When monoclinic InGaB3As5 in Cm is calculated with r²SCAN, the electron effective mass is 0.36 electron masses.

When monoclinic MgBe2ZnSe2S2 in P2 is calculated with PBEsol+U, the electron effective mass is 0.49 electron masses.